When the reaction C4H7O2* + H* → nPrCOOH at a full inhibitor layer of butanoic acid (bound by nPrCOOH + OH* → C4H7O2* + H2O; 4.5 per nm²) on amorphous Al2O3 with 7.2 OH/nm² (1.11 nm² of surface per supercell) is calculated with rev-vdW-DF2//r²SCAN+rVV10 (remark: r2SCAN+rVV10 missed its lab check on layers' densities and losses; one patch of a glass that a learned potential made; the slab has a lower form), the activation energy barrier is 1.24 eV and the ΔE_rxn (adsorbed products) is 0.97 eV.
We ran HSE06 on substitutional Cl at the O site in low-density amorphous InGaZnO4 (ρ = 5.24 g/cm³) (site average, EF at the conduction-band edge, referenced to ½Cl2 and ½O2) (remark: a learned potential made the glass; not checked against measurements; some of its traps are shallow in r2SCAN, and may ionise in a larger cell) and found that its E^f (q = -1) is 2.50 eV.
When the gas-phase reaction BH2(CF3) → BH + CHF3 is calculated with transition-state theory on r²SCAN-D4//PBE0-D3(BJ) (remark: not checked against measurements; the program warned about an electronic state), the log10 of the HPL rate constant k∞ in s⁻¹ at 200 °C is -28.9, the log10 of the HPL rate constant k∞ in s⁻¹ at 300 °C is -21.5 and the log10 of the HPL rate constant k∞ in s⁻¹ at 400 °C is -16.3.
When SiH2N(C(CH3)(NCH(CH3)2))(CH(CH3)2) adsorbed on the (111) surface of NiSi terminated by both Ni and Si is calculated with rev-vdW-DF2 (remark: this method missed its lab check), the E_form using CH4, NH3, SiH4 and H2 gases as references is 4.29 eV.
We ran r2SCAN on Cl on O's site in amorphous In-Ga-Zn oxide (In:Ga:Zn = 1:1:2) (at an O site originally bonded to Zn at 1.93 Å, Zn at 2.01 Å, In at 2.08 Å, Zn at 2.11 Å, Fermi level at the conduction band minimum, against ½Cl2 and ½O2) (remark: a learned potential made the glass; not checked against measurements; one site in one model) and found that its E^f (q = +1) is 0.95 eV.
When the addition RuO4(g) + NH3(g) → RuO2(NH2O)(OH)(g) is calculated with ωB97X-D3(BJ), the singlet TS entropy relative to isolated reactants (T = 298 K, p = 1 bar) is -134.7 J/(mol K) and the ZPVE term in the enthalpy barrier for the singlet channel with respect to infinitely separated reactants is 3.6 kJ mol⁻¹.
When the reaction O-Hf(MeCp)2(OMe)* + H2O → O-Hf(MeCp)2(OH)* + MeOH (co-reactant's ligand exchange; following O-H* + Hf(MeCp)2Me(OMe) → O-Hf(MeCp)2(OMe)* + CH4; the grafted Hf is bonded to one O of the surface) on α-cristobalite SiO2(101) with 4.9 single silanols per nm² (1.63 nm² cell) is calculated with RPBE//r²SCAN+rVV10 (remark: not checked against measurements), the adsorption energy before reaction (negative if bound) is -0.36 eV, the overall reaction energy, from separated reactants to separated products is -0.14 eV, the energy change from the separated reactants to the separated products, at the energetically preferred site found is -0.41 eV, the reaction energy ΔE, separated reactants → adsorbed products (before desorption) is 0.34 eV and the energy of desorption of the gaseous product is -0.48 eV.
When the reaction TaCp(CO)* → Ta(CO)* + (Cp)* on N-terminated ε-TaN(10-11) is calculated with r²SCAN+rVV10//rev-vdW-DF2 (remark: this method puts whole depositions too far uphill), the reaction energy for separately adsorbed reactants and products is 1.20 eV.
We ran rev-vdW-DF2 on the elementary step SiH2Cl* → SiH2* + Cl* at the Co/Si-terminated (100) surface of CoSi and found that its breaking Si-Cl bond distance at the TS is 2.73 Å, its magnitude of the TS imaginary frequency with the slab atoms held fixed is 61 cm^-1, its net QTAIM charge on the adsorbate in the transition state is -0.23 e and its change in forward activation energy on including zero-point energy is -0.02 eV.
We ran PBE0-D3(BJ)//ωB97X-D3(BJ) on gaseous Ta(OH)3 (name: trihydroxotantalum) (remark: not checked against measurements) and found that its vertical ionisation energy (VIE) is 6.29 eV and its adiabatic ionisation potential (AIP) is 6.17 eV.
We ran HSE06-D3(BJ)//r²SCAN+rVV10 on the reaction Si-H* + HfCl4 → Si-Cl* + HfHCl3 at a full inhibitor layer of butylphosphonic acid (bound by BuPO3H2 + H* → PC4H10O3* + H2; 5.1 per nm²), less one molecule per cell, on Si(100)-(2×1):H with one H per dimer atom (1.18 nm² of surface per supercell) (remark: not checked against measurements) and found that its saddle-point energy relative to the isolated reactants is 0.57 eV, its surface reaction barrier starting from the adsorbed state is 1.71 eV, its ETS(inhibited) − ETS(uninhibited), each at its best site is 0.11 eV, its energy of the adsorbed products relative to the separated reactants is 0.25 eV and its energy of the separated products relative to the separated reactants is 1.19 eV.
We ran B3LYP-D4/C-PCM on the third transition state in the aqueous cleavage of the Si-O bond of Si(OSiH3)3-OH (a cluster model of SiO2) by HF with H3O⁺ (3 further explicit waters, etchant at 1 mol/L, its parts already together, associative path; at this point: Si-O breaks) and found that its Si-O bond distance (bond to the leaving group) is 2.288 Å and its imaginary frequency magnitude is 110 cm^-1.
When cyclic CH2CH2CH2CH2CH2CH2 adsorbed on the Ru(0001) surface is calculated with optB88-vdW//rev-vdW-DF2 (remark: the same calculation in rev-vdW-DF2 missed its lab check), the adsorption energy ΔE_ads (exothermic negative) is -0.79 eV and the formation energy relative to CH4(g) and H2(g) is 3.03 eV.
We ran rev-vdW-DF2//r²SCAN+rVV10 on the reaction Hf* + 4 F* + 3 SiBr4(g) → Hf vacancy + HfFBr3(g) + 3 SiFBr3(g) at a top Hf atom (originally bonded to 6 F) on non-crystalline HfF4 (periodic surface cell, 1.39 nm² in area) (remark: r2SCAN+rVV10 missed its lab check on which materials etch; one site of one small amorphous model) and found that its net reaction energy per atom removed is 1.45 eV.
We ran a mean-field microkinetic model on r²SCAN+rVV10//rev-vdW-DF2 (worse than guessing on published processes) on thermal ALD growth of Ir on Ir(111) with [Ir(η⁵-C5H4Me)(η⁴-1,5-C8H12)] in the first half-cycle and CH3CH(CH3)OH in the second (doses: 10 Pa for 2 s then 100 Pa for 10 s, with 5 s purges, cod: 1,5-cyclooctadiene) (remark: this model missed its lab check; the model has no sink for the precursor's carbon, so any that stays limits growth; no growth of Ir, with solid C favoured; that may be false, as this functional puts deposition too far uphill) and found that its net per-cycle Ir growth at 100 °C is 0.00 atoms/nm², its net per-cycle Ir growth at 200 °C is 0.00 atoms/nm², its net per-cycle Ir growth at 300 °C is 0.00 atoms/nm² and its net per-cycle Ir growth at 400 °C is 0.00 atoms/nm².
We ran optB86b-vdW on an antiparallel bilayer of SnS2 on GaS in AbbA CbA stacking (sites lettered from the bottom, anions in capitals, strained to a common lattice) (remark: not checked against measurements) and found that its electrostatic potential step Δφ across the slab (vacuum above minus below) is -41.5 mV, its rigid-layer shear mode frequency is 18.3 cm^-1 and its layer-breathing phonon frequency with the layers treated as rigid is 30.8 cm^-1.
When bis(ethylcyclopentadienyl)ruthenium adsorbed on a full inhibitor layer of HCOOH (bound by HCOOH → CHO2* + ½ H2; 5.6 per nm²), less one molecule per cell, on bare TiN(100) (1.78 nm² cell) is calculated with transition-state theory on r²SCAN+rVV10 (remark: not checked against measurements; with estimated vibrations), the Ea(molecular desorption, 250 °C) in the Arrhenius rate law is 0.86 eV, the log10 of the pre-exponential for desorption of the adsorbed molecule without reaction, in s⁻¹, at 250 °C is 18.2, the common logarithm of k_des in s⁻¹ for the molecularly adsorbed species leaving intact at 150 °C is 8.0, the common logarithm of k_des in s⁻¹ for the molecularly adsorbed species leaving intact at 250 °C is 9.9 and the common logarithm of k_des in s⁻¹ for the molecularly adsorbed species leaving intact at 350 °C is 11.3.
We ran ωB97M-V//ωB97X-D3(BJ) on the reaction MgClI⁺(g) → MgCl(g) + I⁺(g) (remark: not checked against measurements) and found that its dissociation energy D_0 is 4.08 eV.
When a Ge_N center in beta-Si3N4 (N site with Si coordination number 3 and average bond distance 1.74 Å, supercell moment 1 μB for charge -2, 0 μB for charge -3) is calculated with HSE06 (remark: it has rearranged away from the named sites; one charge is never the lowest (negative U); such values missed their lab check), the FWHM at 0 K of the luminescence from hole capture by a centre of charge -3 is 0.78 eV.
When heavily gallium-doped ZnO (P63mc, 2.78% of the zinc replaced, 1.2×10²¹ dopant atoms/cm³) (non-SOC calculation, ordered array of neutral impurities, host at its undoped r2SCAN lattice constants) is calculated with LAK on r²SCAN geometries (remark: the same calculation in HSE06 missed its lab check), the Fermi level relative to the valence band maximum is 2.589 eV, the increase in the optical gap ΔEg,opt is 1.262 eV, the m*e,opt is 0.469 m_0 and the intraband plasma frequency is 1.86 eV.
We ran HSE06 on wurtzite AlN with 8.33% Mg and 8.33% Sn on the cation sublattice (fully relaxed, single Al40Mg4Sn4N48 SQS) (remark: this method missed its lab check) and found that its computed band gap (counting any defect levels) is 3.8 eV.
We ran ωB97X-D3(BJ) on gaseous 1,3,5-C6H3F3⁻ (doublet, anion of: 1,3,5-trifluorobenzene) (remark: the ion is at best metastable) and found that its minimum Hirshfeld charge on a single F atom is -0.19 e, its highest q_Hirshfeld among the F atoms is -0.12 e, its Hirshfeld charge of the least positive C atom among those carrying no H is -0.10 e, its maximum partial charge (Hirshfeld) on one C with no bonded H neighbors is 0.00 e, its minimum Hirshfeld charge on a single CH group is -0.18 e and its most positive Hirshfeld fragment charge of any CH unit is -0.15 e.
We ran ωB97X-D3(BJ) on gaseous Rh(CO)(NO)⁺ (doublet, cation of: carbonyl(nitrosyl)rhodium) and found that its R_Rh–C is 1.988 Å, its R_Rh–N is 1.865 Å and its C-Rh-N bond angle is 115 deg.
When a gain peak (mostly the Si-H stretch of SiH bonded to Ge and two Si) in the infrared difference spectrum (after less before, reacting groups only, field normal to the surface, 20 cm-1 line width) of the step Si2H6(g) → Si2H5* + H* (at the two atoms of one dimer (bare Si and bare Si)) on clean Si0.75Ge0.25(001)-2×1 (computational cell 2.4 nm² in area) is calculated with r²SCAN+rVV10 (remark: the product may have lower forms), the ω_harm is 2151 cm^-1.
We ran ωB97M-V//ωB97X-D3(BJ) on the gas-phase dissociation InF3(OMe2)⁺ (in loosely held pieces) → InF3⁺ + Me2O (remark: not checked against measurements) and found that its dissociation energy D_0 is 3.72 eV.
We ran B2GP-PLYP-D3(BJ)//ωB97X-D3(BJ) on the gas-phase ion-pair formation e⁻ + AlBr3 → AlBr2⁺ + Br⁻ + e⁻ (remark: not checked against measurements) and found that its 0 K thermochemical threshold energy is 8.43 eV.
We ran HSE06 (partly with r²SCAN force constants) + T-matrix and Boltzmann transport on a substitutional Mn impurity in cubic C (carbon) (Fd-3m) (charge -1, defect conc. 1E20 cm-3, w/o free-carrier scattering) (remark: the same calculation in r2SCAN missed its lab check on dopants that give free carriers; from a small supercell, whose images affect the defect strongly) and found that its ⟨τph-def⁻¹⟩ at 4 THz is 1.0 ns⁻¹, its ⟨τph-def⁻¹⟩ at 6 THz is 10 ns⁻¹, its ⟨τph-def⁻¹⟩ at 8 THz is 250 ns⁻¹, its ⟨τph-def⁻¹⟩ at 12 THz is 97 ns⁻¹, its ⟨τph-def⁻¹⟩ at 16 THz is 130 ns⁻¹ and its ⟨τph-def⁻¹⟩ at 24 THz is 110 ns⁻¹.
We ran rev-vdW-DF2 on SiCl2OH on (110)-oriented tetragonal MoSi2 with a mixed Mo/Si terminating layer (remark: this method missed its lab check; some starts fell apart, so it may be short-lived) and found that its E_form using H2O, SiH4, HCl and H2 gases as references is -3.99 eV.
When the gas-phase silylation Cu(acac)2 + Si2H6 → Cu(SiH3)(acac) + SiH3OC(CH3)(CHC(CH3)(O)) (acac: acetylacetonate) is calculated with ωB97M-V//ωB97X-D3(BJ), the Eckart tunneling correction factor for the highest transition state at 100 °C is 1, the Eckart tunneling correction factor for the highest transition state at 200 °C is 1, the Eckart tunneling correction factor for the highest transition state at 300 °C is 1 and the Eckart tunneling correction factor for the highest transition state at 400 °C is 1.
When an isolated pair of neutral O and Zr atoms (lowest electronic state found, relative to the separate atoms) is calculated with scalar-relativistic MP2 (remark: not checked against measurements), the V(r = 1.4 Å) is -4.721 eV and the V(r = 1.5 Å) is -7.057 eV.
When wurtzite AlN:Be (18.8% of cation sites) with compensating N vacancies (6.25% of N sites) (fully relaxed, single Al39Be9N45 SQS) is calculated with HSE06, the longitudinal acoustic velocity along c (open circuit) is 10.73 km/s.
When the band of the C-H stretch of CH bonded to three Si (one mode per cell) at the reacting site before the step H* + H* → H2(g) (at an atom of a step's edge and the lower terrace's nearest (C-H and Si-H); with very narrow terraces) on H-covered 4H-SiC(0001) with bilayer steps (2.6 nm² cell) is calculated with r²SCAN+rVV10, the ω_harm is 3010 cm^-1, the anharmonic wavenumber ν̃_anh (Morse approximation) is 2880 cm^-1 and the harmonic wavenumber after deuteration (H → D) is 2208 cm^-1.